Simulation summary

Crystal & Space group & System & Functional & Number of unpaired electrons in the +1 charge state & Number of unpaired electrons in the 0 charge state & Number of unpaired electrons in the -1 charge state \\
\hline
RbCdCl3 & Pnma & Li on Cd's site & r²SCAN+rVV10 with HSE06 band edges & 0.00 & 1 & 0.00 \\